Computed values

ZnMgC2N4 in P2/m, No. 10 / DFT (LDA) / V/N 10.3 Å^3/atom
Al3ZnSc2 in R-3m, No. 166 / DFT (r2SCAN) / V/N 17.6 Å^3/atom
Nb4Ta4Zr3Hf in Cm, No. 8 / DFT (r2SCAN) / V/N 19.4 Å^3/atom
SnMoSe4 in Pmmn, No. 59 / rev-vdW-DF2 / V/N 23.6 Å^3/atom
Bi3SbTe6 in P2_1/m, No. 11 / MACE-MPA-0 (machine-learned potential) / V/N 37.2 Å^3/atom
RhBr3 in C2/m / PET-MAD-S 1.6+D3(BJ) (machine-learned potential) / V/N 26.0 Å^3/atom
CsRbK2Ca4Sb4 in I4mm / DFT (r2SCAN) / V/N 41.1 Å^3/atom
ZnLiNaO2 in C2/m, No. 12 / MACE-MPA-0+D3(BJ) (machine-learned potential) (remark: doubtful: it relaxed to a cell whose proportions differ from the given one's by over 8%) / V/N 11.8 Å^3/atom
Ga3NaK2Te6 in C2/m, No. 12 / DFT (r2SCAN) / V/N 30.1 Å^3/atom
Pb4STe2Se in C2/m, No. 12 / PET-OMAD-S (machine-learned potential) / V/N 30.1 Å^3/atom
Ta5V3Mo4Os4 in P-43m / SevenNet-l3i5 (machine-learned potential) / V/N 15.7 Å^3/atom
Li2Cs2SeS in P-1, No. 2 / DFT (r2SCAN) / V/N 37.2 Å^3/atom